DFT results

Sn2Sb2Te4S in P-3m1 | r2SCAN + SOC (remark: The undoped crystal's own electrons and holes change the coefficient by 10 μV/K or more up to 10¹⁸ per cm³ at 300 K, up to 10¹⁹ at 600 K and up to 10²⁰ at 900 K, and the second set's often at heavier doping and lower temperature too. Those values hang on the gap, and on giving electrons and holes the same relaxation time. r2SCAN usually makes a gap too narrow. HSE06 gives these bands a gap of 0.11 eV) | relaxation-time-normalized electrical conductivity of the undoped crystal parallel to the a axis at 300 K: 0.24 ×10¹⁸ per Ω m s | relaxation-time-normalized electrical conductivity of the undoped crystal parallel to the a axis at 900 K: 4.0 ×10¹⁸ per Ω m s | intrinsic σ/τ along c at 900 K: 1.9 ×10¹⁸ per Ω m s
silver zinc phosphate (AgZnPO4) in P21, No. 4, interstitial O (O_i) | r2SCAN with HSE06 band edges | number of unpaired electrons (q = 0): 2